Computed values

AgCd2AlTe4 (110) (I-42m), outermost layer AgAlTe2, subsurface Te, from the bulk band edges by r2SCAN+rVV10 → ionization energy 5.45 eV
BaCa6O(PO4)4 (01-12) (R-3m), outermost layer half a layer of BaO, subsurface 2 O, from the bulk band edges by r2SCAN → ionization energy 4.97 eV
LaAl3O6 (C2/c), (110) surface, ending in 2 O over Al, from the bulk band edges by r2SCAN → ionization energy 7.51 eV
NaAuS4O14 (P21/c), (010) surface, ending in O over O, S and 2 O, from the bulk band edges by HSE06 → ionization energy 10.33 eV
Ba3NF3 (001) (P2_1/m), outermost layer F, subsurface Ba, from the bulk band edges by HSE06 → ionization energy 2.26 eV
baryte (BaSO4), (101) face, outermost layer Ba, subsurface 2 O, from the bulk band edges by HSE06 → ionization energy 6.66 eV
Rb2Pt3S4 (Fmmm), (001) surface, ending in Rb over 2 S, from the bulk band edges by HSE06 → ionization energy 3.94 eV
Sr5(PO4)3F (10-10) (P6_3/m), outermost layer SrO2, subsurface Sr2O, from the bulk band edges by r2SCAN → ionization energy 6.09 eV
Ge(SO3)2 (P21/c), (10-1) surface, ending in O over O and O, from the bulk band edges by HSE06 → ionization energy 9.23 eV
diamond-cubic Ge (Fd-3m), (110) surface, ending in Ge over Ge, from the bulk band edges by r2SCAN → ionization energy 4.72 eV; vs observed: Ge (Fd-3m): ionisation energy 4.8 eV (photoelectric threshold)
serrabrancaite (MnPO4·H2O), (111) face, outermost layer O, subsurface O, from the bulk band edges by r2SCAN+U → ionization energy 8.06 eV
Ba7Ir6O19 (111) (C2/m), outermost layer Ba, subsurface O, from the bulk band edges by r2SCAN → ionization energy 2.95 eV